DFT results

- a-SiO2 with an OH site density of 4.1 sites/nm², reaction [CHO2]* + Hf(NMe2)4 → NMe2* + [CHO2]Hf(NMe2)3 (Hf(NMe2)4 = tetrakis(dimethylamido)hafnium) at a full inhibitor layer of HCOOH (bound by HCOOH + OH* → CHO2* + H2O; 4.1 per nm²), lateral cell area 1.45 nm², under 10 Pa of gas: transition-state theory on HSE06-D3(BJ)//r2SCAN+rVV10 (remark: not checked against measurements; an unconfirmed saddle; one patch of a glass that a learned potential made; the slab has a lower form; with estimated vibrations) log10[k(250 °C)/s⁻¹] for the adsorbed precursor state reacting 0.2
- bare Cu(111), reaction Hf(OiPr)4 → Hf(OiPr)3* + OiPr* (Hf(OiPr)4 = tetraisopropoxohafnium) at a full inhibitor layer of aniline (bound by aniline → C6H6N* + ½ H2; 5.4 per nm²), less one molecule per cell,, 1.48 nm² cell, gas at 10 Pa: transition-state theory on optB88-vdW//r2SCAN+rVV10 (remark: not checked against measurements; from a constrained structure, not a true saddle; with estimated vibrations) log10[k(250 °C)/s⁻¹] for the adsorbed precursor state reacting -20.1